crystal, symmetry, case, method, remark, result, measured
BaAl2ZrO6, Imm2, -, DFT-r2SCAN, -, average electron effective mass 1.54 m_e, -
monoclinic TiMoGe2Si2, "C2, No. 5", -, DFT-PBE, -, average DOS within approximately ±0.2 eV of the Fermi level 0.450 states/eV per atom, -
tetragonal BiSe3, "P4/mmm, No. 123", -, PBE+D4, -, bulk elastic modulus 65 GPa, -
HfZrO4, P-4m2, -1.5% uniaxial strain along [001], DFT-PBE, -, mean transverse normal strain 0.153 %, -
hexagonal LaPd2Ga3, "P6/mmm, No. 191", +1.2% biaxial strain parallel to (10-10), DFT-r2SCAN, -, average DOS within approximately ±0.2 eV of the Fermi level 0.381 states/eV per atom; energy difference ΔE with respect to the unstrained lattice 3.456 meV per atom; mean biaxial stress (tension positive) 2.425 GPa, -
InAl2BP4, P3m1, +0.75% uniaxial strain along [0001], DFT-r2SCAN, -, lowest zone-centre optic mode frequency (negative when imaginary) 58.27 cm^-1, -
CoNiIn, P3m1, +3% biaxial strain in the (0001) plane, DFT-PBEsol, -, lattice parameter a 4.329 Å; c lattice constant 5.119 Å; theoretical density 9.292 g/cc; average nearest-neighbour interatomic distance 2.511 Å; shortest Co–X distance (X in the first shell) 2.487 Å; maximum distance from Co to its first-shell neighbors 3.074 Å, -
orthorhombic Cd3ZnTe2Se2, "Cmm2, No. 35", "uniaxial [010] strain of +1.5%, laterally clamped", DFT (LDA), -, average nearest-neighbour interatomic distance 2.571 Å; shortest Cd–X distance (X in the first shell) 2.645 Å; maximum distance from Cd to its first-shell neighbors 2.767 Å, -
tetragonal CuSnO2, "P4mm, No. 99", -, PBE+D3(BJ), -, theoretical density 5.831 g/cc; average nearest-neighbour interatomic distance 2.032 Å; lattice parameter a 3.848 Å; c lattice constant 4.121 Å; mean distance between the copper site and the 4 closest atoms 1.955 Å, -
rhombohedral ordered Sn0.5Ge0.25Si0.25, "R3m, No. 160", -, DFT-PBEsol, -, lattice parameter a 4.279 Å; c lattice constant 20.94 Å; theoretical density 5.074 g/cc; average nearest-neighbour interatomic distance 2.510 Å; shortest Si–X distance (X in the first shell) 2.399 Å; maximum distance from Si to its first-shell neighbors 2.611 Å, -
tetragonal Ba2ZrSnO6, "P4/mmm, No. 123", -1.2% biaxial strain parallel to (001), rigid-ion Morse (force field), -, energy difference ΔE with respect to the unstrained lattice 4.933 meV per atom; mean biaxial stress (tension positive) -4.685 GPa, -
tetragonal IrMn, "P4/mmm, No. 123", +1.5% uniaxial deformation along [110], DFT (LDA), -, calculated E_gap 0.0 eV, -
IrCu5, R-3m, -, MACE-MPA-0 (machine-learned potential), without LO-TO splitting, highest-frequency Γ mode without LO–TO splitting 243 cm^-1, -
Zn2SeTe, R3m, -, PBE+U, -, calculated minimum vertical band gap 0.528 eV, "ZnSe0.5Te0.5 (alloy, F-43m): band gap = 2.3 eV"
tetragonal NaCuBr2, "P4/mmm, No. 123", -, PET-MAD-S 1.6 (machine-learned potential), -, Voigt–Reuss–Hill shear modulus 13.98 GPa; VRH-averaged elastic modulus E 37.11 GPa; C11 54.22 GPa; C12 31.36 GPa; C13 23.44 GPa; C33 58.32 GPa, -
Sr2CaHf2O7, I4mm, at 4.5 GPa, DFT-r2SCAN, -, calculated minimum vertical band gap 4.437 eV, -
trigonal MoTiSTe3, "P3m1, No. 156", -, DFT-PBE, doubtful: it includes the strain energy of another functional's geometry, ΔHf -0.6 eV atom⁻¹, -
PbSiCSn, Pmm2, on the lattice of GeSiCSn, DFT (LDA), doubtful, Fermi velocity averaged over the Fermi surface 8.478 10⁵ m/s, -
InAsS4, -, sheet, PBE+D3, "doubtful: the average over energy may be far from the value at the Fermi level itself, and can even change the other way", average DOS within approximately ±0.2 eV of the Fermi level 0.372 states/eV per atom, -
zinc blende silicon carbide, -, -, DFT-r2SCAN, doubtful: it includes the strain energy of another functional's geometry, ΔHf -0.4 eV atom⁻¹, "formation enthalpy = -0.338 eV/atom (cubic, beta, 298.15 K)"
rhombohedral ReTe2 (rhenium ditelluride), "R3m, No. 160", -, LAK, -, average DOS within approximately ±0.2 eV of the Fermi level 0.650 states/eV per atom; Fermi velocity averaged over the Fermi surface 3.106 10⁵ m/s, -
hexagonal MgSe (magnesium selenide), "P63mc, No. 186", at the lattice parameters of MgS, DFT-PBE, without LO-TO splitting, highest-frequency Γ mode without LO–TO splitting 370 cm^-1, -
monoclinic Pb3Ti2SnO9, "Pm, No. 6", +0.75% biaxial strain parallel to (001), LDA+U, -, calculated minimum vertical band gap 2.429 eV, -
monoclinic GeSi2O6, "C2, No. 5", +1.2% biaxial strain parallel to (010), DFT-PBE, -, energy difference ΔE with respect to the unstrained lattice 1.025 meV per atom; mean biaxial stress (tension positive) 1.213 GPa, -